Calculated properties

- GaAl3Sb3As in Pmm2, biaxial ε_∥ = -1.5%, (100) plane: r²SCAN min. optical phonon freq. at Γ (imag. as negative) 63.64 1/cm
- In3GaNSb3 in Pm: r²SCAN mean atomic volume 27.9 Å^3/atom
- MgCdCu4O6 in Pmm2: DFT-LDA formation energy -1.12 eV/atom
- Ti2RuMoN4 in P-6m2: HSE N(E) within ~0.2 eV of E_F 0.403 states/eV per atom
- AgPdGa in P-6m2, same cell size and shape as MgPdGa: HSE N(E) within ~0.2 eV of E_F 0.277 states/eV per atom, average electron speed at the Fermi level 11.29 10⁵ m/s
- K2HgPbO4 in P2/m: r²SCAN formation energy -1.13 eV/atom
- 3R-NbS2 in R3m: HSE06+D3(BJ) N(E) within ~0.2 eV of E_F 0.698 states/eV per atom, average electron speed at the Fermi level 3.003 10⁵ m/s
- MnPt7 in Fm-3m: GGA-PBEsol (remark: not the ground state) min. optical phonon freq. at Γ (imag. as negative) 84.55 1/cm
- SnGe3SSe3 in R3m: DFT-LDA mean atomic volume 21.8 Å^3/atom
- CdIn2SnAs4 in I-42m: PET-OMAD-S (machine-learned potential) (remark: without LO-TO splitting) highest Γ-point phonon frequency 221 1/cm
- Cd2HgSe3 in Cc, biaxial ε_∥ = -1.5%, (001) plane: r²SCAN mean atomic volume 28.6 Å^3/atom
- Pd5Mn in Cmmm: GGA-PBEsol calculated E_gap 0.00 eV
- Y3C in Immm: HISS (remark: without LO-TO splitting) highest Γ-point phonon frequency 395 1/cm
- GaAl3As3Sb in P3m1, biaxial ε_∥ = -2.4%, (0001) plane: PET-MAD-S 1.6 (machine-learned potential) strain energy E_s 12.88 meV per atom, average in-plane normal stress (+ tensile, − compressive) -3.622 GPa
- V2MoAu in P4/nmm: GGA-PBEsol ρ(300 K) 24.7 uOhm cm
- CdHg2Zn2S5 in R3m: GGA-PBEsol B_0 65 GPa
- NbOsRh2 in C2/m: r²SCAN mean atomic volume 14.6 Å^3/atom
- MnRhPtZn in F-43m: PET-OMat-S (machine-learned potential) longitudinal sound speed in the polycrystalline material 4.707 km/s, transverse sound velocity v_t of the polycrystalline aggregate 2.438 km/s, Θ_D (elastic) 335.5 K
- Li5Pt in P-62m: DFT-LDA formation energy -0.28 eV/atom
- LuSc2S4 in C2/m: HSE12s N(E) within ~0.4 eV of E_F 0.242 states/eV per atom, mixing energy relative to Sc3S4 and Lu3S4 in the C2/m structure 0.042 meV per atom
- Sc4SnC2Se in P-6m2: r²SCAN ρ(300 K) 50.2 uOhm cm
- BiSeO in I4/mmm, 2 GPa: HSE mean atomic volume 20.0 Å^3/atom
- Ca3Ga2O6 in I4/mmm, 6 GPa: r2SCAN+D3(BJ)-ATM total (electronic + ionic) dielectric constant 23.6
- GeSi5C5Sn in P3m1, 5 GPa: optB88-vdW N(E) within ~0.4 eV of E_F 0.109 states/eV per atom
- K2MoBr6 in R-3: GGA-PBEsol magnetic moment per atom 0.22 Bohr magnetons per atom
- Ni5PdCu2 in I4/mmm: r²SCAN N(E) within ~0.2 eV of E_F 0.847 states/eV per atom, degree of spin polarisation around E_F -64.37 %, largest atomic spin magnetic moment 0.667 μ_B
- Pb6SnS7 in R-3m: GGA-PBEsol B_0 60 GPa
- CrB4 in Immm, uniaxially strained by +0.8% along [100]: HSE N(E) within ~0.2 eV of E_F 0.072 states/eV per atom, strain energy E_s 0.721 meV per atom, uniaxial stress σ (positive in tension) 3.909 GPa
- Mg4Pt3AuGa2 in C2, +1% biaxial strain in the (001) plane: HSE12s calculated E_gap 0.00 eV
- Na2TaBiO6 in Fm-3m: r²SCAN (remark: doubtful) calculated minimum vertical band gap 1.498 eV
- Na3RbAg2Bi2 in Pm: LC-ωPBE mean atomic volume 30.3 Å^3/atom
- Cd3HgSn4S4 in Cm, +2% [001] uniaxial strain, lateral dimensions fixed: GGA-PBEsol (remark: without LO-TO splitting) highest Γ-point phonon frequency 243 1/cm